DFT results

WC predicts that a sheet of SnPtSeS3 (remark: doubtful: it includes the strain energy of another functional's geometry) has an energy of mixing from SnPtSe4 and SnPtS4 as such sheets of 3.011 meV/atom.